Simulation summary

Crystal	Space group	System	Theory	Remark	Result
ZrO2	P42/nmc	Bi on Zr's site, with the pure elements as reservoirs	rev-vdW-DF2 with HSE06 band edges	not checked against measurements	E_form (EF at midgap) 7.45 eV; favored charge state for the Fermi level at the gap center -1 e
ordered Hf0.5Zr0.5O2	Cmmm	H_O, on the 4g site with 1 Hf + 2 Zr neighbours at a mean 2.10 Å, with the pure elements as reservoirs	rev-vdW-DF2 with HSE06 band edges	not checked against measurements	E_form (EF at midgap) 4.18 eV; favored charge state for the Fermi level at the gap center 1 e
tetragonal BaTiO3	-	P_Ba, with the pure elements as reservoirs	r2SCAN with HSE06 band edges	the perfect host is probably unstable at 0 K; not checked against measurements	E_form (EF at midgap) 3.11 eV; favored charge state for the Fermi level at the gap center 3 e
alpha-SnO	-	Na_i, with the pure elements as reservoirs	rev-vdW-DF2 with HSE06 band edges	an unsure finite-size correction; a lower state may be missing; not checked against measurements	E_form (EF at midgap) 1.24 eV; favored charge state for the Fermi level at the gap center 1 e
4H-SiC	-	Fe_i, with the pure elements as reservoirs	HSE	a lower state may be missing; a hybrid suits this metal reservoir poorly; not checked against measurements	E_form (EF at midgap) 5.02 eV; favored charge state for the Fermi level at the gap center 1 e; defect formation energy ΔHD,q (q = +2, EF = EV) 2.53 eV; defect formation energy ΔHD,q (q = +1, EF = EV) 3.45 eV; defect formation energy ΔHD,q (q = 0, EF = EV) 5.50 eV; defect formation energy ΔHD,q (q = -1, EF = EV) 8.08 eV
2H-WS2	P63/mmc	Co on W's site, with the pure elements as reservoirs	rev-vdW-DF2 with HSE06 band edges	not checked against measurements	E_form (EF at midgap) 3.67 eV; favored charge state for the Fermi level at the gap center -1 e
zincblende Ge0.5Si0.5	-	As_i, with the pure elements as reservoirs	rev-vdW-DF2 with HSE06 band edges	a lower state may be missing; not checked against measurements	E_form (EF at midgap) 3.63 eV; favored charge state for the Fermi level at the gap center 1 e
cubic Y2O3	Ia-3	interstitial W, with the pure elements as reservoirs	r2SCAN with HSE06 band edges	a lower state may be missing; an unsure finite-size correction; not checked against measurements	E_form (EF at midgap) 4.36 eV; favored charge state for the Fermi level at the gap center 3 e
anatase TiO2	I41/amd	N_O, with the pure elements as reservoirs	r2SCAN with HSE06 band edges	not checked against measurements	E_form (EF at midgap) 4.49 eV; favored charge state for the Fermi level at the gap center 4 e
monoclinic As2Se3	P21/c	interstitial Si, with the pure elements as reservoirs	r2SCAN+rVV10 with HSE06 band edges	a lower state may be missing; not checked against measurements	E_form (EF at midgap) 0.74 eV; favored charge state for the Fermi level at the gap center 0.00 e
c-BN	-	Na_B, with the pure elements as reservoirs	r2SCAN with HSE06 band edges	not converged with the cell's size; not checked against measurements	E_form (EF at midgap) 9.87 eV; favored charge state for the Fermi level at the gap center -2 e
ZB InP	-	Cl_P, with the pure elements as reservoirs	HSE	not checked against measurements	E_form (EF at midgap) -0.15 eV; favored charge state for the Fermi level at the gap center 2 e; defect formation energy ΔHD,q (q = +2, EF = EV) -1.56 eV; defect formation energy ΔHD,q (q = 0, EF = EV) 1.11 eV
ferroelectric LiTaO3	-	In_Li, with the pure elements as reservoirs	HSE	not checked against measurements	E_form (EF at midgap) 1.14 eV; favored charge state for the Fermi level at the gap center 2 e; defect formation energy ΔHD,q (q = +2, EF = EV) -4.34 eV
GeSi3	P-4m2	vanadium (V, which isn't a vacancy) on Si's site, an ordered alloy, on the 2g site with 2 Si + 2 Ge neighbours at a mean 2.38 Å, with the pure elements as reservoirs	rev-vdW-DF2 with HSE06 band edges	not checked against measurements	E_form (EF at midgap) 2.54 eV; favored charge state for the Fermi level at the gap center -1 e
tetragonal perovskite PbTiO3	-	Cu_i, with the pure elements as reservoirs	HSE	a lower state may be missing; not checked against measurements	E_form (EF at midgap) 1.74 eV; favored charge state for the Fermi level at the gap center 2 e; defect formation energy ΔHD,q (q = +3, EF = EV) -1.62 eV; defect formation energy ΔHD,q (q = +2, EF = EV) -1.40 eV; defect formation energy ΔHD,q (q = +1, EF = EV) 0.39 eV
zincite (ZnO)	-	Ca_Zn, with the pure elements as reservoirs	rev-vdW-DF2 with HSE06 band edges	not checked against measurements	E_form (EF at midgap) -2.55 eV; favored charge state for the Fermi level at the gap center 0.00 e
beta-Si3N4	P63/m	Mg on Si's site, with the pure elements as reservoirs	r2SCAN with HSE06 band edges	not checked against measurements	E_form (EF at midgap) 1.71 eV; favored charge state for the Fermi level at the gap center -2 e
rhombohedral YOF	R-3m	H on O's site, with the pure elements as reservoirs	rev-vdW-DF2 with HSE06 band edges	not checked against measurements	E_form (EF at midgap) 4.20 eV; favored charge state for the Fermi level at the gap center 1 e
Al7BN8	Cm	Na_B, an ordered alloy, with the pure elements as reservoirs	rev-vdW-DF2 with HSE06 band edges	not converged with the cell's size; not checked against measurements	E_form (EF at midgap) 1.83 eV; favored charge state for the Fermi level at the gap center -2 e
cubic Sc2O3	Ia-3	Ge_Sc, on the 8a site with 6 O neighbours at a mean 2.12 Å, with the pure elements as reservoirs	rev-vdW-DF2 with HSE06 band edges	not checked against measurements	E_form (EF at midgap) 5.64 eV; favored charge state for the Fermi level at the gap center 1 e
beta-Ga2O3	C2/m	Rh on Ga's site, on the 4i site with 6 O neighbours at a mean 2.00 Å, with the pure elements as reservoirs	rev-vdW-DF2 with HSE06 band edges	not checked against measurements	E_form (EF at midgap) 3.10 eV; favored charge state for the Fermi level at the gap center 0.00 e
monoclinic HfO2	P21/c	Ar_i, with the pure elements as reservoirs	HSE	a lower state may be missing; not checked against measurements	E_form (EF at midgap) 7.05 eV; favored charge state for the Fermi level at the gap center 0.00 e; defect formation energy ΔHD,q (q = +2, EF = EV) 3.80 eV; defect formation energy ΔHD,q (q = 0, EF = EV) 7.05 eV; defect formation energy ΔHD,q (q = -1, EF = EV) 12.50 eV
α-GeTe	-	In_Ge, with the pure elements as reservoirs	r2SCAN+rVV10 with HSE06 band edges	not checked against measurements	E_form (EF at midgap) -0.46 eV; favored charge state for the Fermi level at the gap center -1 e
CuAu-ordered GaAlAs2	P-4m2	Sn on Al's site, an ordered alloy, with the pure elements as reservoirs	rev-vdW-DF2 with HSE06 band edges	not checked against measurements	E_form (EF at midgap) 1.32 eV; favored charge state for the Fermi level at the gap center 1 e